Calculations on NaLaOsH6 (space group F-43m) with PBEsol yield an effective mass of electrons of 0.72 m₀.
With r2SCAN, we obtain for Pb5SnSe3Te3 (space group P3m1) (remark: doubtful) an effective mass of electrons of 0.18 m₀.
With r2SCAN, we obtain for SiCO₄ (space group C222₁) an effective mass of electrons of 0.54 m₀.
Calculations on In₂PbCl₂Br₂ (space group C2/m) with LDA (remark: doubtful: it relaxed to a cell whose proportions differ from the given one's by over 8%) yield an effective mass of electrons of 0.57 m₀.
With PBEsol, we obtain for Ba₅SSe₄ (space group Immm) (remark: doubtful) an effective mass of electrons of 0.41 m₀.
Calculations on AuBi₃O₆ (space group P2/m) with r2SCAN (remark: doubtful: two programs disagree under PBEsol) yield an effective mass of electrons of 1.07 m₀.
Calculations on Cu₂CdSiTe₃S (space group Cm) with r2SCAN (remark: doubtful) yield an effective mass of electrons of 0.24 m₀.
Calculations on Lu3BiO4Br4 (space group I4mm) with r2SCAN+D3(BJ) yield an effective mass of electrons of 0.50 m₀.
Calculations on AgAlSiS₄ (space group I4̄) with r2SCAN+D4 yield an effective mass of electrons of 0.44 m₀.
Calculations on InAl₂P₂Sb (space group Cm) with r2SCAN yield an effective mass of electrons of 0.21 m₀.
Calculations on Mg₂ZnCdTe₄ (space group Pm) with OFR2 yield an effective mass of electrons of 0.16 m₀.
Calculations on RbKSeS (space group P3m1) with LDA yield an effective mass of electrons of 0.37 m₀.
With LMBJ, we obtain for SrPdO₃ (space group P6₃mc) (remark: doubtful) an effective mass of electrons of 3.34 m₀.
With r2SCAN, we obtain for Mg₃BeSeTe₃ (space group Pmm2) an effective mass of electrons of 0.27 m₀.
With LDA, we obtain for YInSe₃ (space group Pnma) an effective mass of electrons of 0.31 m₀.
Calculations on Rb₂NaRhI₂Br₄ (space group C2/m) with TASK (remark: doubtful) yield an effective mass of electrons of 1.49 m₀.